strontium copper arsenide (SrCu2As2), (100)-oriented film, ≈11-Å-thick layer with the outermost Cu substituted by Ag, indices in the ordered crystal's lattice basis / DFT-PBEsol / mean nearest-neighbour (NN) spacing 2.567 angstrom / separation of the outermost nuclei along the surface normal 9.016 angstrom / d_NN between a substituted site and the rest of the film 2.561 angstrom
Mn4AlC2As [P-6m2], (11-20) surface, 5.8 Å film / DFT-PBEsol / mean nearest-neighbour (NN) spacing 2.037 angstrom / distance between the top and bottom atomic planes of the slab 5.196 angstrom / minimum nearest-neighbour distance 1.851 angstrom
Al2AsIn2P3 (11-20) surface [P3m1], 8.1 Å slab / DFT-HSE06 / mean nearest-neighbour (NN) spacing 2.415 angstrom / distance between the top and bottom atomic planes of the slab 6.749 angstrom / minimum nearest-neighbour distance 2.310 angstrom
Ru-Co-Ag compound RuCo2Ag [P3m1], (11-20) facet, 5.3 Å slab / DFT-r2SCAN / mean nearest-neighbour (NN) spacing 2.448 angstrom / distance between the top and bottom atomic planes of the slab 4.438 angstrom / minimum nearest-neighbour distance 2.320 angstrom
Ba-Pt-Zn compound BaPt2Zn4 [P42/mnm], (100) facet, 11.8 Å slab / DFT-r2SCAN / mean nearest-neighbour (NN) spacing 2.644 angstrom / distance between the top and bottom atomic planes of the slab 11.58 angstrom / minimum nearest-neighbour distance 2.459 angstrom
Ca2PSb2Sc2 (100) surface [I4/mmm], 12.1 Å slab / DFT-r2SCAN / mean nearest-neighbour (NN) spacing 2.733 angstrom / distance between the top and bottom atomic planes of the slab 10.37 angstrom / minimum nearest-neighbour distance 2.421 angstrom
Al4As4GaSb (100) surface [I-4m2], 4.1 Å slab / DFT-HSE06 / mean nearest-neighbour (NN) spacing 2.415 angstrom / distance between the top and bottom atomic planes of the slab 3.394 angstrom / minimum nearest-neighbour distance 2.385 angstrom
yttrium molybdenum nitride (YMoN3) [Ama2], (100) facet, 7.4 Å slab / DFT-HSE06 / mean nearest-neighbour (NN) spacing 1.884 angstrom / distance between the top and bottom atomic planes of the slab 5.871 angstrom / minimum nearest-neighbour distance 1.700 angstrom